Simulation summary

We ran PBEsol on the (11-20) surface of NaYS2 (space group R-3m) (5.9 Å film) and found that its calculated smallest direct gap is 1.632 eV.

When a (11-20)-oriented Ga3PAsSb surface (space group P3m1) (8.1-Å-thick slab) is calculated with HSE06, the calculated smallest direct gap is 1.935 eV.

We ran HSE06@PBE on a sheet of Bi2Sb4Se3Te6 (space group C2/m) (1 layer) and found that its calculated smallest direct gap is 1.401 eV.

We ran HSE06@PBE on a (11-20)-oriented InAlPAs surface (space group R3m) (4.1-Å-thick slab) and found that its calculated smallest direct gap is 2.713 eV.

We ran HSE06 on the (110) surface of cubic K3Sb (space group Fm-3m) (17.4 Å film) (remark: doubtful: the cells may differ in a second way, such as a distortion that only some of them made, so their differences needn't come from the stated change) and found that its calculated smallest direct gap is 1.111 eV. Experimentally, K3Sb (cubic, Fm-3m) has a band gap of 1.4 eV (p-type).

When a film, in (110) orientation, of InAs (approximately 9 Å thick) is calculated with HSE03, the calculated smallest direct gap is 1.361 eV.

We ran revPBE on Mg4Zn3O7 (space group C2/m) and found that its calculated smallest direct gap is 3.007 eV.

We ran revPBE on a (110)-oriented zincblende CuBr surface (10.1-Å-thick slab) and found that its calculated smallest direct gap is 0.983 eV. In experiments on bulk CuBr (F-43m), the band gap is 2.94 eV (298 K).

We ran rev-vdW-DF2 on a 2D form of Sn3Ge5S4Se4 (space group Pm) (2-layer stack) and found that its calculated smallest direct gap is 0.522 eV.

When a film, in (001) orientation, of SiO2 (thickness ≈ 9 Å, Se substituted for the outermost O) is calculated with HSEsol, the calculated smallest direct gap is 3.543 eV.

We ran PBE0@PBE on Pd3P2S8 (space group P-3m1) and found that its calculated smallest direct gap is 3.467 eV.

We ran PBE on a (001)-oriented rocksalt ScN surface (space group Fm-3m) (13.5-Å-thick slab) (remark: doubtful: the gap is so narrow that the bands may be crossed or inverted) and found that its calculated smallest direct gap is 0.017 eV. Measurements on bulk ScN (rock-salt, Fm-3m) find a smallest direct gap of 2.1 eV.

We ran r2SCAN on a (110)-oriented TaAs surface (space group I41md) (6.1-Å-thick slab) (remark: doubtful: the gap is so narrow that the bands may be crossed or inverted) and found that its calculated smallest direct gap is 0.055 eV.

When a (0001)-oriented alpha-Al2O3 surface (space group R-3c) (6.6-Å-thick slab) is calculated with PBE0@PBE, the calculated smallest direct gap is 7.344 eV. Measurements on bulk Al2O3 (hR10, R-3c) find a band gap of 8.7 eV (ceramic, >99% purity).

We ran HSE06@PBE on a (11-20)-oriented Cs2PtC2 surface (space group P-3m1) (5.8-Å-thick slab) and found that its calculated smallest direct gap is 1.944 eV.

When a (010)-oriented arsenopyrite FeAsS surface (11.2-Å-thick slab) is calculated with HSE06 (remark: doubtful: the step to a band edge, which was taken from another method's bands, may not hold here), the calculated smallest direct gap is 1.243 eV. Measurements on bulk FeAsS (P21/c) find a band gap of 0.78 eV.